Calculated properties

| Formula | Symmetry | Theory | Energy relative to the fluorite phase [meV per atom] |
|---|---|---|---|
| CaF₂ (calcium difluoride) | P4₂/mnm, No. 136 | PBEsol+D3 | 114.8 |